DFT results

At the DFT (PBEsol) level, YPd2Al (R-3m) shows an elastic constant C13 of 71.09 GPa, an elastic constant C33 of 103.9 GPa, an elastic constant C44 of 38.47 GPa, a Drude plasma energy (mean over directions) of 6.156 eV, a Drude plasma energy (in the basal plane) of 6.853 eV and a Drude plasma energy (along c) of 4.445 eV. According to r2SCAN+D3(BJ), ordered In0.75Ga0.25Se0.5S0.5 (R3m, rhombohedral) (+2% (0001) biaxial strain) has a lowest optical phonon at the zone centre (negative if imaginary) of 20.19 cm⁻¹. At the DFT (PBEsol) level, Ti4Cr (I4/m, tetragonal) (-3% (001) biaxial strain) shows a density of states within about 0.2 eV of the Fermi level of 1.457 states/eV per atom, an energy relative to the unstrained cell of 19.61 meV/atom and a mean in-plane stress, positive in tension of -6.840 GPa. According to r2SCAN meta-GGA, Zr3Sb (Pm-3m) (on the lattice of Ti3Sb) has a density of states within about 0.2 eV of the Fermi level of 1.179 states/eV per atom, a mean Fermi velocity of 3.958 10⁵ m/s, a Drude plasma energy (mean over directions) of 6.037 eV and a resistivity times mean free path, ρλ (mean over directions) of 6.636 10⁻¹⁶ Ω m². According to DFT-LDA, Zr3N2 (R-3m) has a density of states within about 0.2 eV of the Fermi level of 0.534 states/eV per atom. According to r2SCAN meta-GGA, BaTiS3 (C2/m) has a formation energy of -1.97 eV per atom. At the BEEF-vdW level, Gd2Si2O7 (C2/m, monoclinic) (at a pressure of 5 GPa) shows a largest spin moment on one atom of 6.761 μB. At the BEEF-vdW level, ordered RbCl0.25Br0.75 (Pm-3m, cubic) ([110] axis strained uniaxially by -1.2%) shows an energy relative to the unstrained cell of 0.307 meV/atom and a uniaxial stress, positive in tension of -0.160 GPa. At the r2SCAN meta-GGA level, Cs2GaScO4 (P2/m) shows a formation energy of -2.16 eV per atom. According to DFT (PBEsol), Ta2PdSb3 (P-4m2, tetragonal) (at the lattice parameters of Zr2PdSb3) has a lowest optical phonon at the zone centre (negative if imaginary) of 67.81 cm⁻¹. At the MACE-MPA-0 (machine-learned potential) level, LaCuAl3 (Fmm2) shows a volume of 19.8 Å³ per atom. According to PET-OMat-S (machine-learned potential), W2Al (I4/mcm) has a volume of 15.6 Å³ per atom. According to r2SCANh, RbLaIn2Cl6 (R3, rhombohedral) (-0.8% (10-10) biaxial strain) has a calculated smallest direct gap of 4.606 eV. In experiments on Y2O3 (cubic, Ia-3), the band gap is 5.6 eV. According to HSE06 hybrid DFT, Y2O3 (Pbcn, orthorhombic) has a calculated band gap of 5.96 eV. According to SCAN, Zr2AlC (P63/mmc, hexagonal) (at the lattice parameters of Ti2AlC) has a density of states within about 0.2 eV of the Fermi level of 0.611 states/eV per atom. At the DFT (PBEsol) level, CrMoSi4C6 (P3m1, trigonal) shows a lowest optical phonon at the zone centre (negative if imaginary) of 79.73 cm⁻¹.